{"formula": "As4Ga2MgPb", "sg": "#121", "xc": "r2SCAN+rVV10", "density ρ [g/cm^3]": 5.47, "energy relative to the most stable decomposition products [meV/atom]": 96, "cohesive energy of the solid [eV atom⁻¹]": 3.22}
{"formula": "MgP2", "sg": "#33", "xc": "r2SCAN+rVV10", "density ρ [g/cm^3]": 2.08, "energy relative to the most stable decomposition products [meV/atom]": 78, "cohesive energy of the solid [eV atom⁻¹]": 3.43}
{"formula": "InO3Y", "sg": "#62", "xc": "r2SCAN+rVV10", "density ρ [g/cm^3]": 6.53, "energy relative to the most stable decomposition products [meV/atom]": 32, "cohesive energy of the solid [eV atom⁻¹]": 5.99}
{"formula": "DyOF", "sg": "R-3m", "lab value": "DyOF (phase not stated): density 8.18 g/cm³", "xc": "HSE06+D3", "density ρ [g/cm^3]": 8.57, "energy relative to the most stable decomposition products [meV/atom]": -39}
{"formula": "CaGd2Te4", "sg": "#10", "xc": "r²SCAN", "density ρ [g/cm^3]": 5.78, "energy relative to the most stable decomposition products [meV/atom]": 14, "cohesive energy of the solid [eV atom⁻¹]": 4.46}
{"formula": "Ge5Mn12", "sg": "#155", "xc": "r²SCAN", "density ρ [g/cm^3]": 6.78, "energy relative to the most stable decomposition products [meV/atom]": 27, "cohesive energy of the solid [eV atom⁻¹]": 3.56, "D(EF) [per eV per atom]": 0.62}
{"formula": "Bi3FeMo2O12", "sg": "C2/c", "lab value": "Bi3FeMo2O12 (phase not stated): density 7.16 g/cm³ (monoclinic, Fe and Mo ordered, powder X-ray diffraction)", "xc": "r²SCAN", "density ρ [g/cm^3]": 7.12, "energy relative to the most stable decomposition products [meV/atom]": -4, "cohesive energy of the solid [eV atom⁻¹]": 4.94}
{"formula": "CsLiTe2Zn", "sg": "#119", "xc": "r2SCAN+rVV10", "density ρ [g/cm^3]": 4.98, "energy relative to the most stable decomposition products [meV/atom]": -39, "cohesive energy of the solid [eV atom⁻¹]": 2.87}
{"formula": "Hf2AsTe2", "sg": "R-3m", "xc": "r2SCAN+rVV10", "density ρ [g/cm^3]": 8.85, "energy relative to the most stable decomposition products [meV/atom]": -7, "cohesive energy of the solid [eV atom⁻¹]": 5.35, "D(EF) [per eV per atom]": 0.29}
{"formula": "spinel Cr2MnO4", "lab value": "density 4.97 g/cm³ (cubic, 293 K)", "xc": "r2SCAN+U", "density ρ [g/cm^3]": 4.91, "energy relative to the most stable decomposition products [meV/atom]": -46}
{"formula": "MgMo3S4", "sg": "P-1", "xc": "r²SCAN", "density ρ [g/cm^3]": 5.15, "energy relative to the most stable decomposition products [meV/atom]": -16, "cohesive energy of the solid [eV atom⁻¹]": 4.79}
{"formula": "InGa2AlO6", "sg": "C2/c", "xc": "GGA-PBEsol", "density ρ [g/cm^3]": 5.67}